First-principles data

compound & symmetry & functional & theoretical minimum direct band gap [eV] \\
\hline
hexagonal hafnium(IV) carbide & No. 186 & HSE06@PBE & 1.305 \\